DFT results

1. TlCrMoF6 [C2/c]: r²SCAN+U average QTAIM charge of Tl 0.93 e, average QTAIM charge of Cr 1.60 e, average QTAIM charge of Mo 2.15 e, average QTAIM charge of F -0.78 e
2. orthorhombic Ba4B2ON4 [#64]: DFT-r2SCAN modulus of rigidity (G) 18.2 GPa, Young's modulus of elasticity 49.5 GPa, Poisson ratio 0.36, calculated density 5.06 g/cm³, B 58.6 GPa, Ranganathan–Ostoja-Starzewski anisotropy index 2.4 [measured: Ba4B2ON4 (orthorhombic): density 5.081 g/cm³ (calculated from X-ray cell)]
3. rhombohedral V-Ru-Cu compound V3Ru4Cu [#166]: DFT-r2SCAN density of electronic states at εF 0.29 per eV per atom
4. orthorhombic Mn-Co-Ru compound Mn6CoRu [#65]: DFT-r2SCAN mean imaginary part of the interband dielectric function from 800 to 2500 nm 33